Compound  Space group  Case  Functional  Remark  Result
hydroxylated wurtzite ZnO(0001) with 5.6 bridging OH/nm²  -  reaction O-H* + Sn(tBu)(NMe2)3 → O-Sn(tBu)(NMe2)2* + HNMe2 (first ligand exchange), 1.08 nm² slab cell  rev-vdW-DF2//r2SCAN+rVV10  not checked against measurements; the polar slab has an unscreened field  reaction energy (from the separated reactants to the separated products, at the best site found) -1.91 eV
Ge on Ga's site with added H near the interface of SiO2 on the polar faces of GaN  -  3.2 Å into the GaN from interface 1, the Ga face, (0001), of GaN against SiO2  r2SCAN meta-GGA  one site in one model; this method missed its lab check  N-H bond length (charge state +2) 1.016 Å; harmonic N-H stretch wavenumber (charge state +2) 3480 cm-1; anharmonic N-H stretch wavenumber (charge state +2) 3323 cm-1; harmonic N-D stretch wavenumber (charge state +2) 2543 cm-1; anharmonic N-D stretch wavenumber (charge state +2) 2458 cm-1
orthorhombic (Pca2_1) Hf0.5Zr0.5O2(001) ferroelectric capacitor with O-terminated RuO2(100) electrodes at zero bias  -  8 cation planes thick, ordered alloy, rutile RuO2 strained to fit the film, abrupt single-domain model, polarization counted from cubic fluorite, with 1 O added for each outermost cation at its top interface, at the top electrode  TASK on r2SCAN+rVV10 geometries  the same calculation in r2SCAN+rVV10 missed its lab check; carriers spilled into the film in r2SCAN+rVV10, so barriers and fields reflect a pinned band edge, not the interface; sensitive to spin; includes any change in the interface's bonding  change in the electron barrier on polarization switching (pointing away from the electrode minus toward it) -1.39 eV
gaseous Mo(OH)  -  name: hydroxomolybdenum  G0W0@ωB97X-D3(BJ)//ωB97X-D3(BJ)  not checked against measurements  binding energy of occupied level 7 (counted from the highest, with levels of like energy grouped) 11.8 eV; binding energy of occupied level 8 (counted from the highest, with levels of like energy grouped) 15.6 eV; binding energy of occupied level 9 (counted from the highest, with levels of like energy grouped) 29.2 eV
a-In-Zn-O (cation ratio In:Zn = 1:3)  -  Zn atom (bonded to 4 O; 2.44 Å from the defect) at interstitial H (charge +1; as a hydroxyl; nearest metals Zn at 2.4 Å, Zn at 2.4 Å, Zn at 2.6 Å, In at 2.6 Å and In at 2.9 Å)  r2SCAN meta-GGA  not checked against measurements; a learned potential made the glass; without the cell's charged background, about 0.2 eV higher per unit of positive charge; with the core hole its sign may differ  initial-state Zn 1s binding-energy shift (relative to its element's mean in the defect-free film) 0.43 eV; initial-state Zn 1s binding-energy shift (relative to the same atom without the defect) 0.17 eV
amorphous In-Ga-Zn-O (In:Ga:Zn = 1:2:1)  -  In atom (bonded to 6 O at 2.08 to 2.37 Å), sample 8, generated by quenching, no defect introduced  HSE06 on r2SCAN geometries  such values missed their lab check, which had only other elements; a learned potential made the glass  quadrupole coupling C_Q of ¹¹⁵In 211 MHz
amorphous In-Ga-Zn-O (In:Ga:Zn = 2:3:1)  -  O atom (bonded to 2 In, 1 Ga and 1 Zn; 2.77 Å from the defect) at an O vacancy (charge 0; the missing O was bonded to 2 In, 1 Ga and 1 Zn; nearest metals In at 1.9 Å, Ga at 2.2 Å, Zn at 2.4 Å, In at 2.8 Å and Ga at 3.5 Å)  r2SCAN meta-GGA  not checked against measurements; a learned potential made the glass; with the core hole its sign may differ  initial-state O 1s binding-energy shift (relative to its element's mean in the defect-free film) 0.53 eV; initial-state O 1s binding-energy shift (relative to the same atom without the defect) 0.34 eV
gas-phase abstraction Ru(C6H6)(chd) + F → Ru(cyclo[CH2CHCHCHCHCH])(C6H6) + HF  -  chd: 1,3-cyclohexadiene  r2SCAN-D4//ωB97X-D3(BJ)  the same calculation in ωB97M-V missed its lab check on transition metals' reaction enthalpies  reaction enthalpy at 298 K -211.3 kJ/mol
SiH3Cl(ads) → SiH2Cl(ads) + H(ads) on tetragonal WSi2(112) (Si termination, Si precoverage 14.5 nm⁻²)  -  simulation cell of 1.24 nm² in the surface plane  r2SCAN+rVV10//rev-vdW-DF2  the same calculation in rev-vdW-DF2 missed its lab check on clean surfaces' barriers; the surface itself rearranges; the layer rearranges into a lower form than its reference; an adsorbed state may be short-lived; the search may have missed a lower arrangement of the layer  activation barrier from the adsorbed reactant 0.34 eV
amorphous In-Ga-Zn-O (In:Ga:Zn = 3:1:1)  -  Ga atom (bonded to 5 O; 2.58 Å from the defect) at an O vacancy holding two H (charge +2; as one H on metal and a hydroxyl; the missing O was bonded to 4 In; nearest metals In at 2.1 Å, In at 2.5 Å, In at 2.6 Å, In at 3.1 Å and In at 3.7 Å)  LAK on r2SCAN geometries  such values missed their lab check; a learned potential made the glass  quadrupole coupling C_Q of ⁷¹Ga 25.0 MHz
sublimation 1/2 Li2(hmds)2(C4H10O)2(s) → LiC10H28NOSi2(g) (C4H10O has SMILES CCOCC)  -  crystal of discrete molecules packed in P-4n2, 2 f.u. in the primitive cell  r2SCAN+rVV10//rev-vdW-DF2  the same calculation in rev-vdW-DF2 missed its lab check on differences between like compounds  sublimation enthalpy at 298 K 155.8 kJ/mol
germanium-I  -  Ag_Ge defect, at the measured lattice, charge -2, spin 1/2, about Cs symmetry, nucleus: Ge with 4 Ge at 2.43 to 2.46 Å, 6.17 Å from the atom with the most spin  HSE06 hybrid DFT  probably depends on the cell's size; sensitive to the k-mesh; the isotropic part lacks core polarization  isotropic ⁷³Ge hyperfine coupling a -5.43 MHz; axial ⁷³Ge hyperfine coupling b (A∥ = a + 2b) -0.82 MHz
C at the Σ19 (116)[1-10] STGB in bcc W  -  solute at its minimum-energy site, area per solute 0.62 nm²  r2SCAN meta-GGA  -  shortest C-W distance from the solute 2.17 Å; Bader charge of the C solute -1.62 e; Voronoi volume of the C solute 10.8 Å³
HF2⁻ attack on a SiH2(GeH3)-GeH3 cluster representing SiGe with Si–Ge bond rupture in aqueous medium  -  6 additional explicit water molecules, 1 M etchant, associative mechanism  LC-ωPBE-D3(BJ)/SMD//B3LYP-D4  this method missed its lab check  Gibbs energy of the reactant complex relative to the separated reactants (25 °C) 24.9 kJ/mol; Gibbs energy of the first transition state relative to the separated reactants (Si-F forms, 25 °C) 64.1 kJ/mol; Gibbs energy of the first intermediate relative to the separated reactants (adduct, 25 °C) 65.2 kJ/mol; Gibbs energy of the second intermediate relative to the separated reactants (with the bond broken and a new group on the center, 25 °C) 99.6 kJ/mol; Gibbs energy of the third intermediate relative to the separated reactants (with the bond broken and a new group on the center, 25 °C) 101.6 kJ/mol; Gibbs energy of the product complex relative to the separated reactants (25 °C) -35.4 kJ/mol
reaction SiH3CH3* → CH3* + SiH3* on Si-terminated PtSi(011) (axes b < a < c) precovered with 5.1 F per nm²  -  simulation cell of 1.58 nm² in the surface plane  rev-vdW-DF2  this method missed its lab check on clean surfaces' barriers; the surface itself rearranges; the layer rearranges into a higher form than its reference, and a lower one may exist  reverse activation barrier from the separately adsorbed products 2.02 eV
amorphous In-Ga-Zn oxide (In:Ga:Zn = 5:1:3)  -  O atom (bonded to 1 In, 1 Ga and 1 Zn; 3.88 Å from the defect) at interstitial H (charge +1; as a hydroxyl; nearest metals Zn at 2.6 Å, In at 2.6 Å, In at 2.7 Å, In at 2.7 Å and In at 2.8 Å)  LAK on r2SCAN geometries  such values missed their lab check; a learned potential made the glass  quadrupole coupling C_Q of ¹⁷O 4.09 MHz
reaction Al(hfac)(CH3)2* → Al(CH3)2* + hfac* on Al/Cu-terminated θ-CuAl2(101)  -  hfac: hexafluoroacetylacetonate  harmonic transition-state theory on rev-vdW-DF2  this method missed its lab check on barriers; no saddle, and the path may rise further  log10 of the forward rate constant in s⁻¹ (200 °C) 6.3; log10 of the forward rate constant in s⁻¹ (300 °C) 7.8; log10 of the forward rate constant in s⁻¹ (400 °C) 8.9; log10 of the reaction probability per collision from the gas (300 °C) 0.0
a single Ru adatom at a close-packed step of Au(100)  -  -  transition-state theory on r2SCAN+rVV10  this method missed its lab check on barriers; the adatom is metastable, as it's lower once it enters or rearranges the surface  rate per path of hopping along the step's foot (25 °C) 1300 s⁻¹; rate per path of hopping along the step's foot (100 °C) 100000 s⁻¹; rate per path of hopping along the step's foot (250 °C) 1.6e+07 s⁻¹; rate per path of hopping along the step's foot (400 °C) 2.6e+08 s⁻¹
the gas-phase oxidative addition Co(CH2CHCH2)(CO)2 + HI → CoH(CH2CHCH2)I(CO)2  -  -  transition-state theory with Eckart tunneling on r2SCAN-D4//ωB97X-D3(BJ)  the same calculation in ωB97M-V missed its lab check on rates; overstated, as the saddle lies below the reactants; may be far slower at low pressure  log10 of the rate constant in cm³ molecule⁻¹ s⁻¹ (100 °C, high-pressure limit) -10.7; log10 of the rate constant in cm³ molecule⁻¹ s⁻¹ (200 °C, high-pressure limit) -11.4; log10 of the rate constant in cm³ molecule⁻¹ s⁻¹ (300 °C, high-pressure limit) -11.8; log10 of the rate constant in cm³ molecule⁻¹ s⁻¹ (400 °C, high-pressure limit) -12.1
hexagonal lanthanum(III) oxide  P-3m1  Si_La-O_i, charge +2, spin 1/2, about Cs symmetry, nucleus: La with 7 O at 2.31 to 2.73 Å, 3.3 Å from the atom with the most spin, mean of 2 alike  DD-PBE0 on HSE06 geometries  -  net spin on the atom (in its Voronoi cell) 0.001 electrons
Co  P63/mmc  free-standing 1.52 nm diameter [2-1-10] nanowire, 43 atoms per repeat  DFT (PBEsol)  -  mean change in bond length on relaxing from the ideal cut -0.8 %; largest distance between nuclei across the wire 14.3 Å
reaction Al(N(CH3)2)3* → Al(N(CH3)2)2* + N(CH3)2* on Al/Ni-terminated NiAl(110) precovered with 2.4 Me-amd per nm²  -  1.64 nm² cell, Me-amd: N,N'-dimethylacetamidinate  harmonic transition-state theory on r2SCAN+rVV10//rev-vdW-DF2  the same calculation in rev-vdW-DF2 missed its lab check on clean surfaces' barriers; the saddle has no imaginary mode on a rigid slab; may be too fast, as any rise to the separated fragments isn't counted  log10 of the forward rate constant in s⁻¹ (200 °C) 3.6; log10 of the forward rate constant in s⁻¹ (300 °C) 5.2; log10 of the forward rate constant in s⁻¹ (400 °C) 6.4
Ni3Si  Pm-3m  L12 structure, in shear on (111) along [11-2], other stresses relaxed  r2SCAN meta-GGA  not checked against measurements; in r2SCAN an instability sets in before the peak  engineering shear strain at the peak stress 15.8 %
H-covered Ge(001)-2×1  -  reaction SiH2Cl2(g) + H* → SiH2Cl* + HCl(g) (exchange with a surface group; the molecule's Si atom gives one of its own H atoms to the leaving group, and takes the surface's) at a surface Sn atom next to Ge, 2.56 nm² cell  r2SCAN+rVV10  -  length of the new Si-Sn bond in the product 2.57 Å; length of the new Si-H bond in the product 1.48 Å